First-principles data

## monoclinic Ca2MgO2I2 (C2/m)
PBEsol+D3(BJ) results
E_form: -2.5 eV per atom

## InSbSiTe4, freestanding sheet
vdW-DF results
remark: doubtful
electron affinity (EA): 4.2 eV

## tetragonal Mn2AgSnS4 (I-4)
r2SCAN results
remark: doubtful
magnetization M: 0.0 μ_B/atom

## cubic MnRh7 (Fm-3m)
HSE06 results
electronic density of states near the Fermi level (within about 0.4 eV): 0.754 states/eV per atom
near-EF spin polarization: 0.19 %
largest atomic spin magnetic moment: 4.232 μ_B

## trigonal SiGeC2 (P3m1), at a pressure of 8 GPa
mBJ results
harmonic average of the effective mass of holes over crystal directions: 0.628 m0

## tetragonal Nb3TaCo4 (P4/mmm)
PBEsol results
magnetization M: 0.8 μ_B/atom

## orthorhombic dinitrogen monoxide (N2O) (Pnma)
GLLB-SC results
remark: doubtful
harmonic average of the effective mass of holes over crystal directions: 3.877 m0

## V5Se2 (I4/mmm), +1.5% shear strain between [100] and [001]
HSE12 results
electronic density of states near the Fermi level (within about 0.2 eV): 0.488 states/eV per atom

## rhombohedral AuRhO2 (R-3m), under +1.8% shear between [1-100] and [0001]
PBEsol results
median photon energy of the optical transitions: 2.659 eV
energy relative to the unstrained structure: 0.419 meV per atom
shear stress: 0.583 GPa

## trigonal CaBiAsO6 (P312)
vdW-DF3-opt2 results
calculated minimum direct band gap: 2.029 eV

## tetragonal Sr3Lu2O5Te (P4/mmm), keeping the Sr3Sc2O5Te lattice
HSE06 results
calculated minimum direct band gap: 3.211 eV
elastic tensor component C11: 124.2 GPa
elastic tensor component C12: 222.2 GPa
elastic tensor component C13: 82.69 GPa
elastic tensor component C33: 130.9 GPa
elastic tensor component C44: 38.15 GPa

## monoclinic Be2F3I (Cm), +1.5% strain along [010], no Poisson relaxation
r²SCAN+D3(BJ) results
calculated minimum direct band gap: 5.482 eV

## triclinic Cd3Hg5O8 (P1)
r²SCAN+D3(BJ) results
volume: 15 Å³ per atom

## cubic Hf2PdZn (Fm-3m)
PBEsol results
frequency of the lowest Γ-point optical mode (negative values denote imaginary frequencies): 79.36 1/cm

## orthorhombic CsAuHgSe2 (Cmme)
PBEsol results
frequency of the lowest Γ-point optical mode (negative values denote imaginary frequencies): 28.09 1/cm
average high-frequency dielectric constant: 6.927
long-wavelength refractive index n∞ averaged over polarisation directions: 2.632

## hexagonal chromium diarsenide (CrAs2) (P63/mmc)
r2SCAN results
B0: 107 GPa

## PtCu (Pmmn)
r2SCAN results
volume: 14 Å³ per atom

## Li2CdTe2 (P21/m)
r2SCAN results
shortest Te nearest-neighbour distance: 2.778 Å
d_max from Te to its first coordination shell: 3.557 Å

## orthorhombic lanthanum yttriate (LaYO3) (Imma), (100) in-plane biaxial strain of +2%
r2SCAN results
harmonic average of the effective mass of holes over crystal directions: 1.093 m0
energy relative to the unstrained structure: 9.938 meV per atom
half-trace of the in-plane stress tensor (compression negative): 5.224 GPa

## monoclinic InGaAl8As4P6 (Pm), (001) in-plane biaxial strain of +0.75%
TASK results
harmonic average of the effective mass of holes over crystal directions: 0.335 m0

## monoclinic Ag4Ge2S4TeSe (Cm), (001) in-plane biaxial strain of -1%
PBEsol results
calculated minimum direct band gap: 0.346 eV

## Mn2B (I4/mcm), -3% uniaxial strain along [100]
r2SCAN results
electronic density of states near the Fermi level (within about 0.2 eV): 0.812 states/eV per atom
energy relative to the unstrained structure: 11.45 meV per atom
uniaxial normal stress (compression negative): -14.41 GPa

## tetragonal LaRhGa4Si2 (P4/mmm)
r²SCAN+SOC results
E_form: -0.5 eV per atom

## cubic perovskite TlNiF3, (110) in-plane biaxial strain of +1%
r²SCAN+rVV10 results
largest atomic spin magnetic moment: 1.742 μ_B